Calculated properties

* arsenopyrite FeAsS, (010) face, film thickness 14.0 Å: MACE-MPA-0 (machine-learned potential) surface energy γ 1.06 J/m²